DFT results

H2O on Ir(211) in the presence of preadsorbed Cp (1.6 × 10¹⁴ cm⁻²), supercell area of 1.82 nm² / r2SCAN+rVV10//rev-vdW-DF2 (remark: the same calculation in rev-vdW-DF2 missed its lab check on clean surfaces) / adsorption energy, with more negative values meaning stronger binding: -0.80 eV
CF3C(O)CCOH adsorbed on Rh(100) / rev-vdW-DF2 (remark: this method missed its lab check) / adsorption energy, with more negative values meaning stronger binding: -4.53 eV / ΔE_form (ref. H2O(g), CH4(g), HF(g), H2(g)): 5.69 eV
SiHCl3 adsorbed on Si-terminated PtSi(011) (axes b < a < c) precovered with 15.8 Si per nm², 1.58 nm² cell / optB88-vdW//rev-vdW-DF2 (remark: the same calculation in rev-vdW-DF2 missed its lab check on clean surfaces; the search may have missed a lower arrangement of the layer) / adsorption energy, with more negative values meaning stronger binding: -0.54 eV / change in E_ads with respect to the pristine surface (positive = less strongly bound): -0.04 eV
Al(CH3CH(CH2)CH3)2Cl adsorbed on the Al-terminated Ni2Al3(10-11) surface / optB88-vdW//rev-vdW-DF2 (remark: the same calculation in rev-vdW-DF2 missed its lab check) / adsorption energy, with more negative values meaning stronger binding: -2.12 eV / ΔE_form (ref. Al(s), CH4(g), HCl(g), H2(g)): 1.65 eV